Calculated properties

tetragonal silver tetraiodozincate [#82] was studied in HSE, where its theoretical min. direct gap equals 3.16 eV.